Simulation summary

crystal	symmetry	case	functional	remark	result
titanium silicide (TiSi2)	Fddd, #70	isolated 2.98 nm thick (001) slab, cell axes a, b, c in order of increasing length, atomic layers: 14, adsorbate: ordered atomic F on the top side, areal density: 5.1 atoms/nm²	r²SCAN	not checked against measurements	E_ads per F atom (vs. ½ F2, negative = exothermic, ZPE excluded) -4.66 eV
substitutional Hf on the Ta site in amorphous TaC	-	unweighted average over sites	RPBE on r2SCAN geometries	not checked against measurements; a learned potential made the glass	substitution energy with bulk Hf and bulk Ta as reference states -0.52 eV
amorphous InZnO_x (In/Zn = 5/1)	-	In atom (bonded to 6 O; 3.62 Å from the defect) at interstitial H (charge +1; as a hydroxyl; nearest metals Zn at 2.4 Å, In at 2.7 Å, In at 2.8 Å, In at 3.0 Å and In at 3.5 Å)	HSE06 on r2SCAN geometries	such values missed their lab check, which had only other elements; a learned potential made the glass; the sign means little, as η is near 1	QCC C_Q for In-115 -102 MHz
hydroxylated (-111) surface of monoclinic ZrO2 with 4.5 bridging OH groups per nm²	-	surface O atom (bonded to Zr, and to Hf of the adsorbate; 0.7 Å above the adsorbate-free surface's top heavy atom; one of 2 alike) beside the adsorbed product of the step O-H* + O-HfCl3* → (O)2HfCl2* + HCl (earlier: HfCl4 binds at O-H and loses Cl as HCl), adsorption density 0.75 nm⁻²	HSE06 ΔSCF on r2SCAN+rVV10 geometries	its lab check passed, but had no case like this; the product may have lower forms	O 1s binding energy (referenced to the vacuum level of the adsorbate-free surface, calibrated to one measured line) 533.19 eV; O 1s CLS relative to the substrate component -1.44 eV
gaseous TeH(hmds)⁻	-	doublet, anion of: (bis(trimethylsilyl)amido)hydridotellurium	ωB97X-D3(BJ)	-	center–ligand internuclear distance R(Te–H) 1.651 angstrom; Te–N interatomic distance 2.655 angstrom; H–Te–N angle 80 °
reaction H2* + I* → HI* + H* on Al-terminated θ-CuAl2(001) precovered with 6.8 I per nm²	-	lateral cell area: 1.46 nm²	harmonic transition-state theory on optB88-vdW//rev-vdW-DF2	the same calculation in rev-vdW-DF2 missed its lab check on clean surfaces' barriers; the surface itself rearranges; the path may rise further; only an estimate, as no saddle converged	log10 k_fwd (s⁻¹ per site, unit coverages) at 200 °C 2.3; log10 k_fwd (s⁻¹ per site, unit coverages) at 300 °C 3.6; log10 k_fwd (s⁻¹ per site, unit coverages) at 400 °C 4.5; base-10 logarithm of the per-site reverse rate constant in s⁻¹ at 300 °C and unit coverages 6.4
α-quartz SiO2(10-10) with 7.6 vicinal silanols per nm², after adsorbing 3.1 HCl per nm²	-	reaction HCl(g) → HCl(surface, split or whole), A = 1.31 nm² per surface cell	rev-vdW-DF2//r2SCAN+rVV10	not checked against measurements	cumulative average reaction energy up to this coverage, starting from zero -0.40 eV; interval-averaged reaction energy (coverage from 1.5/nm² to the current coverage) -0.42 eV
InGaZnO4 (amorphous)	-	reaction Ga-O + NH3 → Ga-NH2 + H-O of one molecule with one Ga-O bond, lowest located in a site search for this bond type	r2SCAN on r2SCAN+rVV10 geometries	the same calculation in r2SCAN+rVV10 missed its lab check on reaction energies; a learned potential made the glass; the search is unsure in glasses with a metal; the attacked bond doesn't fully break; includes a lasting rearrangement of the glass	product-state energy with the free molecule plus empty glass as the zero of energy (negative = more stable) 0.12 eV
O vacancy with added H near the amorphous La2O3/amorphous SiO2 interface	-	3.1 Å into the a-La2O3 from interface 1	HISS	one site in one model; a lower structure may be missing; the passivant doesn't stay bonded at the defect; includes a wider rearrangement of the stack; not checked against measurements	H binding energy with EF at the valence band edge of a-La2O3 (free-atom reference, positive = bound) 6.27 eV; binding energy of H relative to a free H atom (positive if bound), Fermi level at midgap of amorphous La2O3 3.59 eV
orthorhombic (Pca2_1) Hf0.5Zr0.5O2(001) ferroelectric capacitor with Mo(110) electrodes at zero bias	-	8 cation layers thick, ordered alloy, bcc Mo strained to match the film, abrupt interfaces, single domain, polarization relative to cubic fluorite, 1/6 extra O per outermost cation at the top interface, P pointing away from that interface	RPBE on r2SCAN+rVV10 geometries	not checked against measurements	electric field across the film thickness (negative when opposing the polarisation) 1.2 MV/cm
beta-Ga2O3	C2/m	Fe on Ga's site next to S on O's site, in its lowest form at each charge	r²SCAN	the supercell may bias an open shell's anisotropy; not checked against measurements	slope of defect formation energy vs. (001) biaxial tensile strain, charge state +2, Fermi level at VBM -122 meV/%; first derivative of the defect formation energy with respect to tensile strain, [100] uniaxial stress, q = +2, Fermi level pinned at the top of the valence band 25 meV/%
bixbyite In2O3	Ia-3	Sc on In's site, C2-symmetric In site, charge +2, no free-carrier scattering, 1e20 defects/cm³	PBEsol (partly with r2SCAN force constants) + T-matrix and Boltzmann transport	the same calculation in r2SCAN missed its lab check on dopants that give free carriers	lattice thermal conductivity at room temperature with defect scattering from the mass difference only 12.4 W m-1 K-1
elementary step Ir(acac)3* → Ir(CH3C(O)CC(CH3)O)(acac)2* + H* on Ir(111) with 11.2 Al nm⁻² preadsorbed	-	1.61 nm² cell, acac: acetylacetonate	harmonic transition-state theory on optB88-vdW//rev-vdW-DF2	the same calculation in rev-vdW-DF2 missed its lab check on clean surfaces' barriers; the surface itself rearranges; the layer rearranges into a higher form than its reference, and a lower one may exist; the search may have missed a lower arrangement of the layer; may be too fast, as any rise to the separated fragments isn't counted	log10(k1/s⁻¹), forward step, T = 200 °C 0.7; log10(k1/s⁻¹), forward step, T = 300 °C 2.9; log10(k1/s⁻¹), forward step, T = 400 °C 4.4; log10 γ at 300 °C, γ = reaction probability per gas-surface collision 0.0
amorphous GaZnO_x (Ga/Zn = 1/2)	-	Zn atom (bonded to 4 O; 3.93 Å from the defect) at an O vacancy (charge +2; the missing O was bonded to 1 Ga and 3 Zn; nearest metals Ga at 1.8 Å, Zn at 2.2 Å, Zn at 2.3 Å, Zn at 2.3 Å and Zn at 3.1 Å)	HSE06 on r2SCAN geometries	such values missed their lab check; a learned potential made the glass	⁶⁷Zn C_Q 15.9 MHz
amorphous In-Ga oxide (In:Ga = 1:1)	-	O atom (neighbours Ga at 1.82 Å (which has 4 O), Ga at 2.05 Å (5 O), In at 2.19 Å (5 O); 2.48 Å from the defect) at an O vacancy with one H 3.3 Å away (charge -1; as H on metal; the missing O was bonded to 1 In and 2 Ga; the metals nearest to the vacant site are In at 1.5 Å, Ga at 1.7 Å, Ga at 2.7 Å, Ga at 3.5 Å and In at 3.7 Å)	LAK ΔSCF on r2SCAN geometries	not checked against measurements; a learned potential made the glass; metals trap two of the electrons, and in HSE06 such forms are almost never as stable as charge +1; without the cell's charged background, about 0.2 eV higher per unit of positive charge	EB(O 1s) − ⟨EB(O 1s, defect-free film)⟩ -0.59 eV
Cl_O in amorphous In-Ga-Zn-O (In:Ga:Zn = 10:1:1)	-	original O-site coordination: 1 Ga + 2 In at 1.84, 2.04 and 2.14 Å, respectively	HSE06 (relaxed in HSE06)	a learned potential made the glass; not checked against measurements; one site in one model; includes a lasting rearrangement of the glass	Fermi level, counted upwards from the conduction band minimum, at which the ion takes two electrons and parts into a neutral O vacancy and a distant ion (charge +1) 0.35 eV
monoclinic HfO2	-	defect pair of Ba incorporated on the Hf sublattice and F in an interstitial position (Ba_{Hf}–F_{i}), most stable geometry for each charge state	DD-r2SCAN	not checked against measurements	lowest principal value of the elastic dipole tensor for q = -1, EF = E_VBM (positive = expansive) 15.5 eV; intermediate principal value of the elastic dipole tensor (positive = expansive) for charge state -1, Fermi level at the VBM 29.1 eV; highest principal component of the elastic dipole tensor, P_max (charge state -1, Fermi level at the valence band maximum, positive for expansion of the host) 41.6 eV
gallium phosphide (GaP)	F-43m, #216	silicon on the gallium sublattice at the P-core 90° Shockley partial dislocation, Burgers vector 1/6⟨112⟩, line along ⟨110⟩, glide plane (111), core structure: glide set, with the double-period reconstruction, one defect per 15.4 Å of line	dielectric-dependent r2SCAN hybrid on r2SCAN geometries	the same calculation in r2SCAN missed its lab check in Si; includes the potential of a charged line, which depends on the cell	binding energy to the dislocation (positive = attractive) for a mid-gap Fermi level, charge state -1 at the core and +1 in the bulk 0.33 eV
antiferrodistortive SrTiO3	-	Cr incorporated on the Ti sublattice (Cr_{Ti}), charge -1, spin 3/2, about C1 symmetry, nucleus: Ti with 6 O at 1.91 to 2.02 Å, 3.88 Å from the atom with the most spin, mean of 3 alike	r2SCAN on HSE06 geometries	some of the distortion may be the host's own; its structure isn't quite that of the measured centre	integrated spin magnetization in the atom's Voronoi volume 0.019 electrons
tetragonal GeO2	-	Co incorporated on the Ge sublattice (Co_{Ge}), spin magnetic moments of 0 and 1 μB in charge states -1 and -2, respectively, metastable in charge state -2	DD-r2SCAN	a lower electronic state was found; a real capture probably passes through an excited state; such barriers missed their lab check, and real ones can be far lower	classical barrier to electron trapping by the defect in charge state -1, from configuration-coordinate curves 0.02 eV; non-radiative electron-capture barrier by Marcus theory, starting from charge state -1 0.02 eV; ΔEb for hole capture, q = -2 (classical, from potential energy curves along the configuration coordinate) 1.79 eV; Marcus barrier for hole capture in charge state -2 1.64 eV
wurtzite GaN with Ca on 8.33% of the cation sites and Hf on 8.33% of the cation sites	-	(0001) film at -2% biaxial strain, one quasi-random Ga40Ca4Hf4N48 cell, lowest unconstrained path found for polarization reversal in 48 formula units	r²SCAN	not checked against measurements	ferroelectric switching barrier 103.8 meV per formula unit
SiO2 film on the Si(001) substrate	-	Si dangling bond (backed by three Si, a model of the Pb1 centre) with Sb in place of the Si (charge 0; 0.3 Å into the Si from the interface; nearest its centre are Sb at 0.0 Å, Si at 2.6 Å and Si at 2.6 Å) in a stack	PBEsol on HSE06 geometries	atoms' shifts narrowly missed their lab check; one small model of the interface	defect-induced initial-state Si 2p core-level shift for one atom 3.7 Å from the defect center 0.02 eV; defect-induced initial-state Si 2p core-level shift for one atom 3.9 Å from the defect center -0.03 eV; defect-induced initial-state Si 2p binding-energy shift averaged over 3 atoms 4.0 Å from the defect center 0.00 eV; defect-induced initial-state O 1s binding-energy shift averaged over 2 atoms 4.0 Å from the defect center -0.01 eV
Nb	Im-3m, #229	substitutional Zn on the Nb site at the 1/2⟨111⟩ screw dislocation, dislocation with b = 1/2⟨111⟩ lying along ⟨111⟩, defect–image distance 8.5 Å along the line	PBEsol	-	shortest interatomic distance to Zn at the core 2.72 angstrom; Löwdin charge on Zn at the dislocation core 1.06 e; distance of the lowest-energy site from the dislocation core centre 3.2 angstrom; excess Voronoi volume of its most stable site in the clean dislocation core 0.8 %
amorphous In-Ga oxide (In:Ga = 2:1)	-	O atom (bonded to 2 In and 1 Ga at 1.83 to 2.20 Å), defect-free, quenched sample 3	HSE06 on r2SCAN geometries	such values missed their lab check; a learned potential made the glass; the sign means little, as η is near 1	¹⁷O QCC (C_Q) -4.59 MHz